Computed values

Task: estimate the PBEsol ΔSCF on r2SCAN+rVV10 geometries result for a surface Ir atom (bonded to 9 Ir, and to Si of the adsorbate; 0.1 Å above the adsorbate-free surface's top heavy atom) beside reacted SiCl4 (split into Cl3Si (on Ir) and Cl (on Ir)) on bare Ir(111) (coverage 0.98 per nm²) (remark: its lab check passed, but had no case like this; other products may be lower).
Answer: Ir 4f7/2 core-level binding energy (CLBE, Fermi-level reference, aligned to one measured peak) 60.55 eV and EB(Ir 4f7/2) − EB(substrate Ir 4f7/2) -0.26 eV